Formula, Space group, Case, Functional, Remark, Result, experiment
YNiB2, "Amm2, #38", +2.25% uniaxial strain parallel to [100], DFT (LDA), -, DOS near E_F (about ±0.2 eV) 0.636 states/eV per atom; average electron speed at the Fermi level 2.581 10⁵ m/s; strain energy E_s 3.561 meV atom⁻¹; uniaxial stress σ (positive in tension) 3.887 GPa, -
La2Ag3AuSi4, C222, at 4.5 GPa, r2SCAN+SOC, -, DOS near E_F (about ±0.2 eV) 0.231 states/eV per atom, -
Pt6GaGe, "I-42m, #121", -, DFT (PBEsol), -, DOS near E_F (about ±0.2 eV) 0.541 states/eV per atom, -
CdZr3N4, "I4/mmm, #139", -, DFT (PBEsol), -, DOS near E_F (about ±0.2 eV) 0.259 states/eV per atom; VRH shear modulus G 138.0 GPa; polycrystalline Young's modulus (Hill) 346.7 GPa; elastic modulus C11 474.9 GPa; elastic modulus C12 137.5 GPa; elastic modulus C13 121.6 GPa, -
V6CN2, "P-31m, #162", -, WC, -, DOS near E_F (about ±0.2 eV) 0.535 states/eV per atom, -
PdCd2, "P-3m1, #164", -, revTPSS, -, DOS near E_F (about ±0.2 eV) 0.368 states/eV per atom; average electron speed at the Fermi level 8.435 10⁵ m/s, -
Hf2CS, "R3m, #160", -, DFT (LDA), -, DOS near E_F (about ±0.2 eV) 0.103 states/eV per atom; ΔE (vs. P63/mmc phase) 23.15 meV atom⁻¹; ħω_p (directional average) 1.581 eV; in-plane Drude plasma frequency 1.711 eV; direction-averaged ρλ 90.00 10⁻¹⁶ Ω m²; ρ_0λ within the basal plane 77.64 10⁻¹⁶ Ω m², -
Zr5C2N3, "P-6m2, #187", -, WC, -, DOS near E_F (about ±0.2 eV) 0.524 states/eV per atom, -
W3Fe5, P4/mmm, at 4.5 GPa, DFT (LDA), -, DOS near E_F (about ±0.2 eV) 1.045 states/eV per atom; electron spin polarization in an energy window around E_F -7.21 %; maximum local spin moment 1.695 μB, -
WCu4, "I4/mmm, #139", -, optB88-vdW, -, DOS near E_F (about ±0.2 eV) 0.405 states/eV per atom, -
MgMnNi2C, "P4/mmm, #123", -, PBEsol+SOC, not the ground state, DOS near E_F (about ±0.2 eV) 0.556 states/eV per atom; maximum local spin moment 1.631 μB; largest orbital moment magnitude on any atom 0.036 μB, -
Zr3SSeTe4, "P3m1, #156", -, EV93, -, DOS near E_F (about ±0.2 eV) 0.179 states/eV per atom, -
CoCu2Ag2, "P3m1, #156", at 16 GPa, r2SCAN+rVV10, -, DOS near E_F (about ±0.2 eV) 0.353 states/eV per atom; electron spin polarization in an energy window around E_F -21.80 %; maximum local spin moment 1.892 μB, -
Ru3PtNi2, "P3m1, #156", -, BEEF-vdW, -, DOS near E_F (about ±0.2 eV) 1.371 states/eV per atom; electron spin polarization in an energy window around E_F -43.93 %; maximum local spin moment 0.668 μB, -
Sr6CuN, C2/m, on the lattice of Sr6AuN, DFT (PBEsol), -, DOS near E_F (about ±0.2 eV) 0.767 states/eV per atom, -
AlZr3, "P-6m2, #187", lattice parameters set to MgZr3 values, DFT (PBEsol), -, DOS near E_F (about ±0.2 eV) 1.340 states/eV per atom; average electron speed at the Fermi level 2.410 10⁵ m/s; ħω_p (directional average) 3.704 eV; in-plane Drude plasma frequency 3.697 eV; Drude plasma energy ħω_p along the c axis 3.719 eV; direction-averaged ρλ 11.33 10⁻¹⁶ Ω m², -
Zr4RuPd, "P4/mmm, #123", -, revTPSS, -, DOS near E_F (about ±0.2 eV) 0.793 states/eV per atom, -
LaPt2Al2, "P4/mmm, #123", lattice parameters set to LaPt2Zn2 values, hybrid DFT (HSE06), -, DOS near E_F (about ±0.2 eV) 0.511 states/eV per atom, -
IrCu3Al2, "Cmmm, #65", -, hybrid DFT (HSE06), -, "DOS near E_F (about ±0.2 eV) 0.340 states/eV per atom; VRH shear modulus G 57.93 GPa; polycrystalline Young's modulus (Hill) 153.9 GPa; VRH Poisson's ratio 0.328; longitudinal wave speed c_L in a polycrystal 4.962 km s⁻¹; speed of sound (shear waves, polycrystal) 2.508 km s⁻¹", -
Zr2RuIn, P4/mmm, on the lattice of Zr2FeIn, hybrid DFT (HSE06), doubtful: it relaxed to a cell whose proportions differ from the given one's by over 8%, DOS near E_F (about ±0.2 eV) 0.839 states/eV per atom; average electron speed at the Fermi level 3.261 10⁵ m/s, -
TaMn4Ru, F-43m, "+2% biaxial strain in the (111) plane, other dimensions held", hybrid DFT (HSE06), doubtful: the cell isn't fully relaxed, DOS near E_F (about ±0.2 eV) 0.485 states/eV per atom; strain energy E_s 18.88 meV atom⁻¹; ⟨σ_∥⟩ (tension positive) 11.68 GPa, -
GaAlPN, "Pmm2, #25", -, DFT (PBEsol), -, DOS near E_F (about ±0.2 eV) 0.098 states/eV per atom; VRH shear modulus G 64.02 GPa; polycrystalline Young's modulus (Hill) 163.3 GPa; VRH Poisson's ratio 0.276; Vickers hardness predicted by an empirical model 9.666 GPa; longitudinal wave speed c_L in a polycrystal 7.280 km s⁻¹, -
TaCu2Al3, P4/mmm, on the lattice of TaCu2Zn3, M06-SX, -, DOS near E_F (about ±0.2 eV) 0.202 states/eV per atom, -
V4C, "I41/amd, #141", -, LAK, -, DOS near E_F (about ±0.2 eV) 0.557 states/eV per atom, -
Zr2SSeTe2, "P3m1, #156", +1.6% uniaxial strain parallel to [11-20], optB88-vdW, -, DOS near E_F (about ±0.2 eV) 0.522 states/eV per atom; strain energy E_s 1.138 meV atom⁻¹; uniaxial stress σ (positive in tension) 0.967 GPa, -
manganese aluminum, "P4/mmm, #123", -, DFT (r2SCAN), -, DOS near E_F (about ±0.2 eV) 0.513 states/eV per atom; average electron speed at the Fermi level 5.481 10⁵ m/s; electron spin polarization in an energy window around E_F -40.03 %; maximum local spin moment 3.359 μB, "MnAl (τ, P4/mmm): ordered moment 1.94 μB (for Mn)"
Ta2MoN3, "R32, #155", +2% uniaxial strain parallel to [0001], vdW-DF3-opt1, -, DOS near E_F (about ±0.2 eV) 0.401 states/eV per atom; strain energy E_s 8.600 meV atom⁻¹; uniaxial stress σ (positive in tension) 13.26 GPa, -
Sr3MgO, "Pm-3m, #221", -, hybrid DFT (HSE06), -, DOS near E_F (about ±0.2 eV) 0.547 states/eV per atom, -
Ru3Cu, Pmmm, -, DFT (PBEsol), -, DOS near E_F (about ±0.2 eV) 1.084 states/eV per atom; average electron speed at the Fermi level 3.629 10⁵ m/s; VRH shear modulus G 152.4 GPa; polycrystalline Young's modulus (Hill) 390.3 GPa; ħω_p (directional average) 6.376 eV; direction-averaged ρλ 5.700 10⁻¹⁶ Ω m², -
MnFeNiGa, F-43m, -, DFT (r2SCAN), -, DOS near E_F (about ±0.2 eV) 0.568 states/eV per atom; average electron speed at the Fermi level 2.103 10⁵ m/s; electron spin polarization in an energy window around E_F 64.75 %; maximum local spin moment 3.185 μB, -
iridium monoboride, "P63/mmc, #194", -, MS2, -, DOS near E_F (about ±0.2 eV) 0.147 states/eV per atom, -
ScGe, Pnma, -, WC, -, DOS near E_F (about ±0.2 eV) 0.474 states/eV per atom, -